Calculated properties

1. SiH$_2$Cl$_2$* → SiH$_2$Cl* + Cl* on the Si-terminated CoSi$_2$(111) surface with 0.7 iPr-DAD/nm² preadsorbed, 1.49 nm² cell, iPr-dad: 1,4-diisopropyl-1,4-diazabutadiene: harmonic transition-state theory on optB88-vdW//rev-vdW-DF2 (remark: the same calculation in rev-vdW-DF2 missed its lab check on clean surfaces' barriers) log10 of the forward rate constant in s⁻¹ at 200 °C 4.9, log10 of the forward rate constant in s⁻¹ at 300 °C 6.1, log10 of the forward rate constant in s⁻¹ at 400 °C 7.0, base-10 logarithm of the per-site reverse rate constant in s⁻¹ at 300 °C and unit coverages -0.3, base-10 logarithm of the reaction probability per incident gas molecule at 300 °C, if not blocked by the layer -4.9
2. the reaction MoO2(acac)2* → MoO2(acac)* + acac* on Mo(110) precovered with 24.0 B per nm², 1.75 nm² cell, acac: acetylacetonate: harmonic transition-state theory on optB88-vdW//rev-vdW-DF2 (remark: the same calculation in rev-vdW-DF2 missed its lab check on clean surfaces' barriers; a ligand has nearly left the adsorbed molecule; the search may have missed a lower arrangement of the layer; the saddle is mainly another motion than the bond's breaking; may be too fast, as any rise to the separated fragments isn't counted) log10 of the forward rate constant in s⁻¹ at 200 °C 0.6, log10 of the forward rate constant in s⁻¹ at 300 °C 2.8, log10 of the forward rate constant in s⁻¹ at 400 °C 4.4
3. surface reaction cyclo[CCCH$_2$CH$_2$CCHCH$_2$CH](ads) → cyclo[CCCH$_2$CH$_2$CCCH$_2$CH](ads) + H(ads) on Ir(100): harmonic transition-state theory on RPBE//rev-vdW-DF2 log10 of the forward rate constant in s⁻¹ at 200 °C 11.7, log10 of the forward rate constant in s⁻¹ at 300 °C 11.9, log10 of the forward rate constant in s⁻¹ at 400 °C 12.1, base-10 logarithm of the per-site reverse rate constant in s⁻¹ at 300 °C and unit coverages 6.5
4. CCCHC(O)CO* dissociation to CCCHC(C)O* + O* at the (100) surface of rhodium: harmonic transition-state theory on RPBE//rev-vdW-DF2 log10 of the forward rate constant in s⁻¹ at 200 °C 0.7, log10 of the forward rate constant in s⁻¹ at 300 °C 2.8, log10 of the forward rate constant in s⁻¹ at 400 °C 4.3, base-10 logarithm of the per-site reverse rate constant in s⁻¹ at 300 °C and unit coverages 3.9
5. reaction MoH2Cp2* → MoH2(Cp)* + (Cp)* on Si-terminated tetragonal MoSi2(112) precovered with 19.4 Mo per nm², cell cross-section 1.65 nm^2: harmonic transition-state theory on optB88-vdW//rev-vdW-DF2 (remark: the same calculation in rev-vdW-DF2 missed its lab check on clean surfaces' barriers; an adsorbate's ring lies on the surface, and has nearly left its metal; an adsorbed state may be short-lived; the surface itself rearranges; may be too fast, as any rise to the separated fragments isn't counted; DFT didn't follow the whole path) log10 of the forward rate constant in s⁻¹ at 200 °C 7.2, log10 of the forward rate constant in s⁻¹ at 300 °C 8.0, log10 of the forward rate constant in s⁻¹ at 400 °C 8.6
6. the reaction HI* → H* + I* on Ru(0001) precovered with 5.9 C2H5 per nm², 1.02 nm² cell: harmonic transition-state theory on rev-vdW-DF2 (remark: this method missed its lab check on clean surfaces' barriers; the barrier may be too low, as DFT didn't follow the whole path) log10 of the forward rate constant in s⁻¹ at 200 °C 11.9, log10 of the forward rate constant in s⁻¹ at 300 °C 11.9, log10 of the forward rate constant in s⁻¹ at 400 °C 11.8, base-10 logarithm of the per-site reverse rate constant in s⁻¹ at 300 °C and unit coverages -5.4, base-10 logarithm of the reaction probability per incident gas molecule at 300 °C, if not blocked by the layer -1.0
7. the reaction Al(CH3)2Cl* → Al(CH3)Cl* + CH3* on Al-terminated θ-CuAl2(001) precovered with 3.8 (Cp) per nm², 1.83 nm² cell: harmonic transition-state theory on optB88-vdW//rev-vdW-DF2 (remark: the same calculation in rev-vdW-DF2 missed its lab check on clean surfaces' barriers; the surface itself rearranges; an adsorbed state may be short-lived; the barrier may be far too high, as the path may not begin at the reactant's lowest pose; the layer rearranges into a higher form than its reference, and a lower one may exist; the search may have missed a lower arrangement of the layer; may be too fast, as any rise to the separated fragments isn't counted) log10 of the forward rate constant in s⁻¹ at 200 °C -6.0, log10 of the forward rate constant in s⁻¹ at 300 °C -3.1, log10 of the forward rate constant in s⁻¹ at 400 °C -1.0
8. I elimination from SiI$_3$N(C(CH$_3$)(NCH(CH$_3$)$_2$))(CH(CH$_3$)$_2$)* on Ni/Si-terminated NiSi(010), lattice axes ordered b < a < c, yielding SiI$_2$N(C(CH$_3$)(NCH(CH$_3$)$_2$))(CH(CH$_3$)$_2$)* + I*: harmonic transition-state theory on r2SCAN+rVV10//rev-vdW-DF2 (remark: the same calculation in rev-vdW-DF2 missed its lab check on barriers; the surface itself rearranges; a lower, chelated state may have been missed) log10 of the forward rate constant in s⁻¹ at 200 °C 10.3, log10 of the forward rate constant in s⁻¹ at 300 °C 10.5, log10 of the forward rate constant in s⁻¹ at 400 °C 10.6